Calculated properties

compound  symmetry  functional  remark  result
Au2 Sn3 Sr3  Cmcm, orthorhombic  r2SCAN meta-GGA  -  resistivity–mean free path product along the worst axis 44.1 ×10⁻¹⁶ Ω m²
La10Sb3Te3  P-62m  r2SCAN+rVV10  -  interband ε2 at 0.5 eV 40; interband ε2 at 0.75 eV 35; interband ε2 at 1 eV 31; interband ε2 at 1.25 eV 22; interband ε2 at 1.5 eV 16; interband ε2 at 2 eV 7.8
ScMnCu4  F-43m  r2SCAN meta-GGA  -  cell volume per atom 13.8 Å3/atom
Ir1 Ni2 Pt1 Rh4  P4/mmm, tetragonal  r2SCAN meta-GGA  metallic, and in good metals electrons carry most of the heat  B/G 2.00; longitudinal sound velocity 5.44 km s⁻¹; S-wave velocity VS 2.98 km s⁻¹; mean acoustic wave velocity 3.32 km s⁻¹; Debye temperature 417 K; lower limit of lattice thermal conductivity 1.1 W/(m K)
In4 Mg2 Sr1  I4/mmm, tetragonal  r2SCAN meta-GGA  -  wavelength at the reflectance minimum 700 nm; reflectivity at the bottom of the spectral dip 68 %
Cs2NaAlBi2  Ibam  r2SCAN shifted to the HSE06 gap + SOC  -  refractive index at 589 nm for light polarized along a 3.22; refractive index at 589 nm for light polarized along b 3.12; refractive index along the c axis at 589 nm 3.56
ThCr2Si2-type TlCo₂S₂  -  r2SCAN meta-GGA  -  magnitude of the spin contribution to the cobalt magnetic moment in the presence of SOC 2.15 μB; magnitude of the spin contribution to the sulfur magnetic moment in the presence of SOC 0.19 μB
Ag1 Bi1 Se1 Te1  P6₃mc, hexagonal  r2SCAN+rVV10 shifted to the HSE06 gap  -  static index of refraction (electronic only) 4.07; optical dielectric constant 16.5; real part of the complex refractive index at 589 nm 4.99; Δn(λ → ∞) 0.634; birefringence at a wavelength of 589 nm 0.600; direct optical absorption onset E_onset at 1 μm⁻¹ 1.31 eV
Y2Ag3In  Fmmm  r2SCAN meta-GGA  -  interband ε2 at 3 eV 7.0; interband ε2 at 5 eV 6.4
TiFeSi  P-62m  r2SCAN meta-GGA  -  C11 292 GPa; C12 74.3 GPa; C13 126 GPa; C33 200 GPa; C44 149 GPa
NbTe₂ (niobium(IV) telluride)  Fmm2, orthorhombic  r2SCAN+rVV10  -  relative change in magnetic moment per unit volumetric strain, (dM/M)/(dV/V) 2.09; bulk modulus B 23.4 GPa
larnite (calcium orthosilicate)  -  r2SCAN meta-GGA  -  C44 53.1 GPa; C55 38.7 GPa; C66 61.0 GPa; C15 5.3 GPa; C25 -2.2 GPa; C35 10.3 GPa